Computed values

Crystal; Case; Method; Remark; Result
amorphous In-Zn oxide (In:Zn = 1:5); Zn atom (bonded to 4 O at 1.98 to 2.03 Å), defect-free, quenched sample 5; HSE06 on r²SCAN geometries; "such values missed their lab check; a learned potential made the glass"; ⁶⁷Zn quadrupole coupling constant (C_Q) 21.6 MHz
amorphous ternary oxide containing gallium and zinc in a mole ratio of 1 to 2; "Zn atom (bonded to 4 O; 2.90 Å from the defect) at an O vacancy (charge 0; the missing O was bonded to 2 Ga and 2 Zn; nearest metals Ga at 1.5 Å, Zn at 1.5 Å, Ga at 1.9 Å, Zn at 2.9 Å and Ga at 3.5 Å)"; LAK on r²SCAN geometries; "such values missed their lab check; a learned potential made the glass"; ⁶⁷Zn quadrupole coupling constant (C_Q) 33.7 MHz
amorphous ternary oxide containing gallium and zinc in a mole ratio of 1 to 1; "Zn atom (bonded to 4 O; 3.66 Å from the defect) at an O vacancy (charge +2; the missing O was bonded to 2 Ga and 2 Zn; nearest metals Ga at 1.8 Å, Ga at 2.0 Å, Zn at 2.1 Å, Zn at 2.6 Å and Zn at 3.4 Å)"; LAK on r²SCAN geometries; "such values missed their lab check; a learned potential made the glass"; ⁶⁷Zn quadrupole coupling constant (C_Q) 40.8 MHz
amorphous ternary oxide containing indium and zinc in a mole ratio of 1 to 2; "Zn atom (bonded to 4 O; 2.54 Å from the defect) at interstitial H (charge -1; as a hydroxyl; nearest metals Zn at 2.5 Å, Zn at 2.7 Å, In at 2.8 Å, Zn at 2.8 Å and In at 3.1 Å)"; r2SCAN; "such values missed their lab check; a learned potential made the glass; it may ionize in a larger cell; metals trap two of the electrons, and in HSE06 such forms are almost never as stable as charge +1; includes a lasting rearrangement of the glass"; "⁶⁷Zn quadrupole coupling constant (C_Q) 13.6 MHz; asymmetry η_Q of the quadrupole coupling tensor 0.27"